DFT results

formula	symmetry	system	method	remark	result
hydrogen transfer from adsorbed SiHCl$_2$ to the Si-terminated (10$\bar{1}$1) surface of hexagonal MoSi$_2$ to form adsorbed SiCl$_2$	-	-	harmonic transition-state theory on rev-vdW-DF2	this method missed its lab check on barriers; the saddle is mainly another motion than the bond's breaking	log10 of the rate constant of the forward reaction in s⁻¹ at 200 °C 12.2; log10 of the rate constant of the forward reaction in s⁻¹ at 300 °C 12.2; log10 of the rate constant of the forward reaction in s⁻¹ at 400 °C 12.2; log10 k$_b$ (s⁻¹ per site, unit coverages) at 300 °C 5.9
organosilicate glass (SiCOH) with two methyl groups to three Si (modelled as Si27C18O45H54)	-	reaction Si-CH3 + H2S → Si-SH + CH4 of one molecule with one Si-CH3 bond, at one 1.84 Å bond picked for a low transition state, with the attacked Si bonded to 3 O and 1 C, and the leaving C to 3 H and 1 Si at angles of 109°, 112° and 112° to the bond, in the product	r2SCAN+rVV10	the glass is a bond-switching model	Bader atomic charge Q of the attacked silicon centre 3.14 e; net atomic charge of the molecule's S from Bader analysis -0.67 e
amorphous oxide with a metal composition of In:Ga:Zn = 4:1:1	-	O atom (neighbours In at 2.05 Å (which has 5 O), In at 2.07 Å (5 O), In at 2.14 Å (4 O); 2.44 Å from the defect) at an O vacancy (charge 0; the missing O was bonded to 4 In; nearest metals In at 1.6 Å, In at 2.0 Å, In at 2.2 Å, In at 2.6 Å and Ga at 3.7 Å)	r2SCAN with a full core hole	such values missed their lab check; a learned potential made the glass; it may ionize in a larger cell	change in oxygen K-edge X-ray absorption onset energy from that of the same atom without the defect -0.17 eV; O K-edge XAS centroid shift vs. the same atom in the defect-free structure -0.19 eV
decomposition of adsorbed cyclic CH(SiH$_3$)CHCHCHCH to adsorbed cyclopentadienyl and adsorbed SiH$_3$ on the silicon-terminated (011) surface of RhSi in the MnP structure (axes ordered b < a < c)	-	-	harmonic transition-state theory on optB88-vdW//rev-vdW-DF2	the same calculation in rev-vdW-DF2 missed its lab check on barriers; a pose with a barely broken bond is lower; it probably has a faster way to split; only an estimate, as no saddle converged	log10 of the rate constant of the forward reaction in s⁻¹ at 200 °C 9.1; log10 of the rate constant of the forward reaction in s⁻¹ at 300 °C 9.9; log10 of the rate constant of the forward reaction in s⁻¹ at 400 °C 10.5
amorphous oxide with a metal composition of In:Ga:Zn = 1:1:4	-	O atom (neighbours Zn at 1.95 Å (which has 4 O), In at 2.11 Å (5 O), In at 2.18 Å (5 O), Zn at 2.21 Å (5 O); 2.82 Å from the defect) at an O vacancy (charge +2; the missing O was bonded to 1 In and 3 Zn; nearest metals Zn at 2.4 Å, Zn at 2.4 Å, Zn at 2.4 Å, In at 2.6 Å and Zn at 3.1 Å)	LAK on r2SCAN geometries	such values missed their lab check; a learned potential made the glass; includes a lasting rearrangement of the glass	oxygen-17 quadrupolar coupling C_Q -3.62 MHz; quadrupolar asymmetry 0.27
InAs	-	Ca incorporated on the In sublattice, charge -1, no free-carrier scattering, 1e20 defects/cm³	HSE06 (partly with r2SCAN force constants) + T-matrix and Boltzmann transport	the same calculation in r2SCAN missed its lab check on dopants that give free carriers; the defect's scattering is probably a little low	κ$_L$ (300 K, boundary MFP 20 nm) 2.74 W/(m K); κ$_L$ (300 K, boundary MFP 100 nm) 5.08 W/(m K); κ$_L$ (300 K, boundary MFP 1000 nm) 8.47 W/(m K)
bulk SnF$_4$ crystal	I4/mmm	etch reaction SnF4(s) + H(Me2amd)(g) → SnF3(Me2amd)(g) + HF(g) (Me2amd = N,N'-dimethylacetamidinate)	ωB97M-V//r2SCAN+rVV10	only r2SCAN+rVV10 has a lab check's verdict	overall reaction energy, normalized per atom removed 1.31 eV
a-InGaZnO$_4$ at a low density of 5.53 g/cm³	-	O atom (bonded to 3 In; 3.50 Å from the defect) at interstitial H (charge +1; as a hydroxyl; nearest metals In at 2.7 Å, In at 2.7 Å, Ga at 2.9 Å, In at 3.6 Å and Ga at 4.0 Å)	LAK on r2SCAN geometries	such values missed their lab check; a learned potential made the glass	oxygen-17 quadrupolar coupling C_Q 4.98 MHz
a-Al$_2$O$_3$ slab with 7.2 surface OH per nm²	-	acetic acid adsorbed, 1.11 nm² cell	HSE06-D3(BJ)//r2SCAN+rVV10	not checked against measurements; includes a surface proton's move; one patch of a glass that a learned potential made; the slab has a lower form	molecular ΔE$_{ads}$ (negative for binding) -1.42 eV
a bilayer of α-In2Se3-type Ga2Se3 (fourfold side down) midway between AbBcA BaAcB and AbBcA CbBaC stacking	-	sites lettered from the bottom, anions in capitals	rev-vdW-DF2	not checked against measurements; rough, as the gap is nearly or fully closed; sensitive to the choice of valence shells	energy relative to AbBcA BaAcB stacking 16.67 meV per unit cell; interlayer gap Δz between the interfacial atomic planes 3.284 Å
4H-SiC	-	Li incorporated on the C sublattice, on the 2a site with 4 Si neighbours at a mean 1.89 Å	HSE06	a charge may not be stable	FWHM at 300 K of the luminescence from electron capture by a centre of charge +2 0.46 eV
gas-phase dissociative electron attachment e⁻ + SiEtF → SiF + C2H5⁻	-	-	r2SCAN-D4//ωB97X-D3(BJ)	not checked against measurements	thermochemical threshold at 0 K 3.21 eV
2×1-reconstructed clean Si(001)	-	reaction AsH2C(CH3)3(g) → AsHC(CH3)3* + H* (dissociative adsorption) at the two atoms of one dimer (bare Si and bare Si), 2.36 nm² cell	RPBE//r2SCAN+rVV10	not checked against measurements	E$_{ads}$ of the unreacted molecule (negative = bound) -0.63 eV; energy of the product relative to the separated reactants -1.49 eV
a-Si$_2$N$_2$O	-	one H2 molecule	rev-vdW-DF2 on r2SCAN+rVV10 geometries	not checked against measurements; a learned potential made the glass	incorporation energy at the lowest-energy site (relative to the isolated gas species, negative if bound, median of 5 supercells) -0.05 eV
clean RuAl(110) slab	-	surface Ru atom (bonded to 6 Al and 4 Ru, and to 2 Cl of the adsorbate; 0.2 Å above the adsorbate-free surface's top heavy atom) beside reacted SiCl4 (split into Cl2Si (on Ru) and 2 × Cl (on Al and Ru)), coverage 1.00 per nm²	r2SCAN on r2SCAN+rVV10 geometries	other products may be lower	Bader effective charge of ruthenium in the ground state -1.16 e; Bader charge on Ru in the core-hole state, including the charge of the hole -1.07 e
dehydrated a-SiO$_2$ (strained, exposed Si sites, 1.4 free OH nm⁻²)	-	C atom (in C4H12NSi; bonded to 2 H, N and C; one of 2 alike) of reacted SiH2(NEt2)2 (split into C4H12NSi (on O) and C4H10N (on Si)), coverage 0.69 per nm²	r2SCAN+rVV10	one small patch, and a learned potential made the glass; the surface is metastable, as it has a lower form; other products may be lower	minimum C–H bond length 1.09 Å; maximum C–H bond length 1.10 Å; r(C-N) 1.47 Å; C-C bond distance 1.52 Å; z − z(top heavy atom of the adsorbate-free surface) 1.0 Å
a-Ta$_2$O$_5$ slab with 4.7 surface OH per nm²	-	tricarbonyl(trimethylenemethane)ruthenium adsorbed on a full inhibitor layer of aniline (bound by aniline + OH* → C6H6N* + H2O; 3.9 per nm²), 1.27 nm² cell, gas at 10 Pa	transition-state theory on r2SCAN+rVV10	not checked against measurements; one patch of a glass that a learned potential made; the slab has a lower form; with estimated vibrations	log10 of the fractional coverage of physisorbed or chemisorbed intact molecules in equilibrium with the gas at 250 °C, not counting reactions -9.0
loss of one H atom from adsorbed CH$_3$C(CH$_2$)CH$_2$ to the Mo(321) surface, leaving CH$_3$C(CH)CH$_2$* and H*	-	-	rev-vdW-DF2	-	C–H distance in the transition state, breaking bond 1.50 Å; ν‡ (magnitude of the imaginary frequency, fixed slab) 894 cm⁻¹; net Bader charge of the adsorbate at the transition state -1.04 e; ZPE correction to the forward barrier -0.18 eV
the reaction Ni(acac)2(g) + SiH2Cl2(g) → NiSi(s) + 3 C2H2(g) + 4 CO(g) + 4 H2(g) + 2 HCl(g)	-	acac: acetylacetonate	r2SCAN+rVV10//rev-vdW-DF2	this method missed its lab check, putting depositions too far uphill	electronic energy of reaction 15.11 eV; Δ$_r$G at 200 °C, p$_i$ = 1 bar for every gas 6.07 eV; Δ$_r$G at 300 °C, p$_i$ = 1 bar for every gas 4.48 eV; Δ$_r$G at 400 °C, p$_i$ = 1 bar for every gas 2.89 eV
O vacancy in amorphous HfO$_2$ stack with TiN(001) electrodes and 5.2 extra O per nm²	-	4.2 Å from the electrode's outer plane at interface 1, in the amorphous HfO2, at a site bonded to 4 Hf, 8.6×10¹³ per cm²	LAK	one site in one model	Bader charge transfer from defect to electrode, in electrons gained by the electrode 0.74
O vacancy in amorphous HfO$_2$ stack with TaN(001) electrodes and 4.8 extra O per nm²	-	7.9 Å from the electrode's outer plane at interface 1, in the amorphous HfO2, at a site bonded to 4 Hf, 8.0×10¹³ per cm²	r2SCAN	one site in one model; only metastable here; not checked against measurements	ΔE$_f$ at the gate-electrode Fermi level, O$_2$ molecules as reference 6.18 eV; O scavenging energy with this site's O substituting at an already empty N site in the electrode (negative = energy gain) 4.27 eV; energy change on moving this site's O atom to the closer interface (negative if energetically favorable) 2.72 eV
O-site F dopant in amorphous InGaZnO (In/Ga/Zn = 1/4/1)	-	at an O site originally bonded to Ga at 1.85 Å, Ga at 1.90 Å, Ga at 2.13 Å, Zn at 2.20 Å	HSE06	a learned potential made the glass; not checked against measurements; one site in one model	energy change on filling the oxygen vacancy from ½F$_2$ (charge 0 before and +1 after, Fermi level at the conduction band edge, negative if favourable) -4.25 eV; energy change on filling the oxygen vacancy from ½F$_2$ (charge +2 before and +1 after, Fermi level at the conduction band edge, negative if favourable) -4.43 eV
gas-phase reaction HfCl3(Me-amd) → HfCl2(Me-amd) + Cl	-	Me-amd: N,N'-dimethylacetamidinato	a collision-limit estimate on CCSD(T)//PBE0-D3(BJ)	not checked against measurements	log10 k$_∞$ (s⁻¹), upper bound, 200 °C -39.0; log10 k$_∞$ (s⁻¹), upper bound, 300 °C -29.3; log10 k$_∞$ (s⁻¹), upper bound, 400 °C -22.6
solid Zn(C9H16NO2)2 (C9H16NO2 has SMILES CCOC([O-])=CC(C)=NC(C)C)	-	molecular crystal, space group P21/c, 4 formula units per primitive cell	rev-vdW-DF2	-	D$_{calc}$ 1.300 g/cc; lattice parameter along the unique axis 14.023 Å
β-Si$_3$N$_4$ (0001) surface with NH$_2$ and NH densities of 6.0 and 6.0 nm⁻², respectively	-	reaction N-H* + AlEt3 → N-AlEt2* + C2H6 (first ligand exchange), 1.50 nm² cell	HSE06-D3(BJ)//r2SCAN+rVV10	not checked against measurements	E$_{ads}$ of the unreacted molecule (negative = bound) -1.72 eV; ΔE$_{rxn}$ from the separated reactants to the separated products -1.47 eV; energy of the separated products relative to the separated reactants, at the best site found -2.13 eV; reaction energy excluding product desorption (separated reactants to adsorbed products) -1.78 eV; ΔE$_{des}$ of the gaseous product 0.32 eV
O vacancy holding two H in amorphous In-Ga-Zn oxide (In:Ga:Zn = 10:1:1)	-	mean over sites	r2SCAN	a learned potential made the glass; not checked against measurements	energy of reaction per H for incorporation of H from H$_2$ gas into the vacancy, q = 0 before and 0 after filling, E$_F$ at CBM (negative = exothermic) 0.26 eV; energy of reaction per H for incorporation of H from H$_2$ gas into the vacancy, q = +2 before and 0 after filling, E$_F$ at CBM (negative = exothermic) 0.65 eV
gaseous FeBr(CO)	-	name: bromo(carbonyl)iron	ωB97M-V//ωB97X-D3(BJ)	-	proportion of Fe 3d character in the vertically ionised molecular orbital 62 %; proportion of Br 4p character in the vertically ionised molecular orbital 22 %; proportion of C 2p character in the vertically ionised molecular orbital 8 %; proportion of O 2p character in the vertically ionised molecular orbital 6 %; rms radius of the hole orbital for vertical ionization 1.7 Å
bare TiN(100)	-	reaction MoCp2H2 → MoH2(C5H5)* + C5H5* (MoCp2H2 = bis(cyclopentadienyl)dihydridomolybdenum), 1.16 nm² cell	r2SCAN+rVV10	this method missed its lab check on barriers; a higher saddle may lie on the way; crowded by its periodic images; the adsorbed molecule has a nearly broken bond	energy barrier with respect to the adsorbed state 0.09 eV
In adatom on free-standing 1H-WSe$_2$ monolayer with a WSe_3 vacancy cut from the upper face, one W removed with three of its Se neighbours	-	where it lands from above	r2SCAN+rVV10	-	q$_{Bader}$(In) 0.48 e; atomic moment of indium by Hirshfeld analysis 0.03 μ_B; total magnetic moment 1 μ_B; minimum In–W separation 3.26 Å
substitutional Al at the Hf site in an amorphous HfO$_2$ stack between W(110) electrodes with 6.2 extra O/nm²	-	9.3 Å from the electrode's outer plane at interface 2, in the amorphous HfO2, at a site bonded to 7 O, 8.8×10¹³ per cm²	r2SCAN	one site in one model	formal charge state of the defect at the electrode's E$_F$ -1 e; Bader charge transfer from defect to electrode, in electrons gained by the electrode -0.37; Q$_{Bader}$(Al) 2.57 e; shortest bond distance from the Al atom, to a neighboring O 1.78 Å
gas-phase reaction TaF5 + H2O → TaF4(OH) + HF	-	-	transition-state theory on CCSD(T)//PBE0-D3(BJ)	not checked against measurements; the saddle lies below the separated products; the barrier from the reactants' complex may be much higher	log10 of the pseudo-first-order rate constant in s⁻¹ at 100 Pa of co-reactant and 200 °C 2.3; log10 of the pseudo-first-order rate constant in s⁻¹ at 100 Pa of co-reactant and 300 °C 2.4; log10 of the pseudo-first-order rate constant in s⁻¹ at 100 Pa of co-reactant and 400 °C 2.5
bare (0001) face of ruthenium	-	trichloro(cyclopentadienyl)hafnium adsorbed, 1.01 nm² cell, gas at 10 Pa	transition-state theory on rev-vdW-DF2//r2SCAN+rVV10	this method missed its lab check on desorption; the adsorbed molecule has a nearly broken bond	log10 of the fractional coverage of physisorbed or chemisorbed intact molecules in equilibrium with the gas at 250 °C, not counting reactions 0.0